{"formula": "Au4ZnCdSi2Se8", "sg": "Pm, No. 6", "xc": "HSE", "energy of mixing from Au2CdSiSe4 and Au2ZnSiSe4 in the Pmn21 structure [meV/atom]": 1.686}